Calculated properties

[GGA-PBEsol] LiN3 (space group R-3m): electron band mass = 1.64 m0
[LDA] Y2TeH4 (space group R-3m) (remark: doubtful): electron band mass = 0.56 m0
[LMBJ] LuScTa2O8 (space group C2) (remark: doubtful): electron band mass = 2.15 m0
[AM05] InB3N4 (space group Cm): electron band mass = 0.36 m0